crystal  symmetry  system  theory  atomic volume [A^3/atom]
Rb<sub>2</sub>CuAuC<sub>4</sub>  P4/mmm  -  BEEF-vdW  27.1
Pd<sub>2</sub>CuSn  P4/mmm  under 6 GPa  vdW-DF3-opt1  14.8
LaMoO<sub>4</sub>  I4<sub>1</sub>/amd  -  MACE-MPA-0 (machine-learned potential)  16.9
Ni2AuIn  F-43m  -  MACE-MPA-0 (machine-learned potential)  15.1